{"compound": "InGa3N4", "space_group": "R3m", "system": "+0.75% shear strain between [1-100] and [11-20]", "method": "GFN1-xTB (tight binding)", "lowest q = 0 optical phonon frequency ν_opt (minus sign if imaginary) [1/cm]": 59.05}
{"compound": "CaCuO2", "space_group": "P4/mmm", "system": "+1.5% uniaxial strain along [110], other dimensions held", "method": "LDA", "lowest q = 0 optical phonon frequency ν_opt (minus sign if imaginary) [1/cm]": 150.1}
{"compound": "ZnCdTe2", "space_group": "Pmm2", "method": "GGA-PBEsol", "lowest q = 0 optical phonon frequency ν_opt (minus sign if imaginary) [1/cm]": 27.76}
{"compound": "CoIr3Sb4Te4", "space_group": "R3", "method": "SevenNet-0 (machine-learned potential)", "lowest q = 0 optical phonon frequency ν_opt (minus sign if imaginary) [1/cm]": 56.67}
{"compound": "SnWV6", "space_group": "Pm-3", "method": "GGA-PBEsol", "lowest q = 0 optical phonon frequency ν_opt (minus sign if imaginary) [1/cm]": 100.1, "electron-phonon coupling constant λ": 0.372, "electronic mean free path ℓ at 300 K [nm]": 2.821}
{"compound": "MgZn2Te3", "space_group": "Imm2", "method": "GGA-PBEsol", "lowest q = 0 optical phonon frequency ν_opt (minus sign if imaginary) [1/cm]": 48.75}
{"compound": "Al3Pt2Pd", "space_group": "P4/mmm", "method": "HSE", "lowest q = 0 optical phonon frequency ν_opt (minus sign if imaginary) [1/cm]": 59.75}
{"compound": "Ta2CdO6", "space_group": "Imm2", "method": "GGA-PBEsol", "lowest q = 0 optical phonon frequency ν_opt (minus sign if imaginary) [1/cm]": 76.10, "mean electronic dielectric constant ε∞": 5.751, "isotropically averaged refractive index n(λ → ∞)": 2.398}
{"compound": "Ag2ZnSiO4", "space_group": "Pc", "system": "+3% biaxial strain in the (001) plane, other dimensions held", "method": "HSE", "lowest q = 0 optical phonon frequency ν_opt (minus sign if imaginary) [1/cm]": 39.62}
{"compound": "AlGa4InSb6", "space_group": "P3m1", "method": "PET-MAD-S 1.6 (machine-learned potential)", "lowest q = 0 optical phonon frequency ν_opt (minus sign if imaginary) [1/cm]": 26.11, "isotropic average of the lattice thermal conductivity tensor at 300 K [W m-1 K-1]": 13.55, "κph(300 K) perpendicular to the c axis [W m-1 K-1]": 15.64, "c-axis lattice thermal conductivity at 300 K [W m-1 K-1]": 9.355, "orientation-averaged phonon thermal conductivity at 300 K for isotopically pure material [W m-1 K-1]": 13.74}
{"compound": "F", "space_group": "R-3m", "system": "at 2 GPa", "method": "rVV10", "lowest q = 0 optical phonon frequency ν_opt (minus sign if imaginary) [1/cm]": 64.66}
{"compound": "HgLiBr3", "space_group": "C2/m", "system": "+1% biaxial strain in the (001) plane, other dimensions held", "method": "rVV10", "lowest q = 0 optical phonon frequency ν_opt (minus sign if imaginary) [1/cm]": 14.22}
{"compound": "SiH3Br", "space_group": "Cmc2_1", "system": "at 3 GPa", "method": "MACE-MPA-0+D3(BJ) (machine-learned potential)", "lowest q = 0 optical phonon frequency ν_opt (minus sign if imaginary) [1/cm]": 78.65}
{"compound": "Al3InAsP3", "space_group": "R3m", "method": "r²SCAN", "lowest q = 0 optical phonon frequency ν_opt (minus sign if imaginary) [1/cm]": 58.58, "isotropic average of the lattice thermal conductivity tensor at 300 K [W m-1 K-1]": 33.64, "κph(300 K) perpendicular to the c axis [W m-1 K-1]": 41.99, "orientation-averaged phonon thermal conductivity at 300 K for isotopically pure material [W m-1 K-1]": 33.70}
{"compound": "Cd2RbCsP2", "space_group": "P4mm", "system": "-1.6% biaxial strain in the (001) plane", "method": "HSE", "lowest q = 0 optical phonon frequency ν_opt (minus sign if imaginary) [1/cm]": 59.88}
{"compound": "YHBrI", "space_group": "P6_3mc", "system": "-2% uniaxial strain along [0001]", "method": "PET-OMAD-S+D3(BJ) (machine-learned potential)", "lowest q = 0 optical phonon frequency ν_opt (minus sign if imaginary) [1/cm]": 25.13}